{"formula": "corundum (Al2O3)", "case": "carbon incorporated on the aluminum sublattice (CAl), charge +2, spin 1/2, about C1 symmetry, nucleus: Al with 5 O at 1.80 to 1.93 Å, 1.88 Å from the atom with the most spin", "xc": "DFT-HSE06", "remark": "the isotropic part lacks core polarization", "isotropic ²⁷Al HFCC [MHz]": -19.1, "b(²⁷Al) = (A∥ − A_iso)/2 [MHz]": 1.08}